First-principles data

KAgF2 [Pmma]
functional: SevenNet-0 (machine-learned potential)
lowest optical phonon frequency at Γ (imaginary shown as negative): -134.2 cm-1

YGeTaO6 [#149]
functional: SevenNet-l3i5 (machine-learned potential)
lowest optical phonon frequency at Γ (imaginary shown as negative): 84.91 cm-1

calcium palladium aluminum germanide CaPdAlGe [#160]
functional: PET-MAD-S 1.6 (machine-learned potential)
lowest optical phonon frequency at Γ (imaginary shown as negative): 131.7 cm-1

cesium uranium oxide Cs2UO4 [#139], +2.25% biaxial strain in the (001) plane
functional: DFT (r2SCAN)
lowest optical phonon frequency at Γ (imaginary shown as negative): 65.07 cm-1
mean high-frequency relative permittivity: 3.765
direction-averaged n(0): 1.940
birefringence (n_e − n_o): -0.229

intermetallic Mn5Fe [#65]
functional: MEAM (force field)
lowest optical phonon frequency at Γ (imaginary shown as negative): 101.9 cm-1

AlSiSbN4 [#146]
functional: PET-MAD-S 1.6 (machine-learned potential)
lowest optical phonon frequency at Γ (imaginary shown as negative): -68.84 cm-1

BiSbSeTe2 [R3m]
functional: rVV10
lowest optical phonon frequency at Γ (imaginary shown as negative): 18.59 cm-1

intermetallic MgLuCu2 [#38]
functional: DFT (PBEsol)
lowest optical phonon frequency at Γ (imaginary shown as negative): 116.4 cm-1

C3F6 [#2], at 2 GPa
functional: rVV10
lowest optical phonon frequency at Γ (imaginary shown as negative): 51.41 cm-1

SrRh2O6 [P-31m]
functional: DFT (r2SCAN)
remark: doubtful
lowest optical phonon frequency at Γ (imaginary shown as negative): 79.18 cm-1

intermetallic Sc4ZrAu [#123]
functional: DFT (PBEsol)
lowest optical phonon frequency at Γ (imaginary shown as negative): 56.40 cm-1

intermetallic Sc3Pt4Zn2 [#12]
functional: DFT (PBEsol)
lowest optical phonon frequency at Γ (imaginary shown as negative): 47.59 cm-1

HfAsO4F [#12]
functional: SevenNet-0 (machine-learned potential)
lowest optical phonon frequency at Γ (imaginary shown as negative): 78.26 cm-1

Hg3SeTe2 [I-4m2], at 6 GPa
functional: Stillinger-Weber (force field)
lowest optical phonon frequency at Γ (imaginary shown as negative): 43.80 cm-1

intermetallic Ta2Ni2AlIn [#115]
functional: SevenNet-l3i5 (machine-learned potential)
lowest optical phonon frequency at Γ (imaginary shown as negative): 75.51 cm-1

intermetallic TaCu5 [#65]
functional: DFT (PBEsol)
lowest optical phonon frequency at Γ (imaginary shown as negative): 101.3 cm-1

MnPb3S2Te2 [R-3m]
functional: PET-OMat-S (machine-learned potential)
lowest optical phonon frequency at Γ (imaginary shown as negative): -31.34 cm-1

intermetallic Ti2Co2Al [#71]
functional: SevenNet-0 (machine-learned potential)
lowest optical phonon frequency at Γ (imaginary shown as negative): 44.07 cm-1

intermetallic PdCo2Sn4 [#12]
functional: hybrid DFT (HSE06)
lowest optical phonon frequency at Γ (imaginary shown as negative): 94.28 cm-1

lithium vanadium selenide LiVSe2 [#160]
functional: DFT-LDA
lowest optical phonon frequency at Γ (imaginary shown as negative): 156.8 cm-1

Na2SnCl4I2 [I4/mmm]
functional: MACE-MPA-0 (machine-learned potential)
lowest optical phonon frequency at Γ (imaginary shown as negative): -91.69 cm-1

platinum zinc antimonide Pt3ZnSb2 [#63]
functional: MACE-MPA-0 (machine-learned potential)
lowest optical phonon frequency at Γ (imaginary shown as negative): 37.43 cm-1

FeRu4In5 [P4/mmm]
functional: SevenNet-l3i5 (machine-learned potential)
lowest optical phonon frequency at Γ (imaginary shown as negative): 39.45 cm-1

GeGaBiSe [#156]
functional: BLYP+D3
remark: doubtful: it relaxed to a cell whose proportions differ from the given one's by over 8%
lowest optical phonon frequency at Γ (imaginary shown as negative): 45.96 cm-1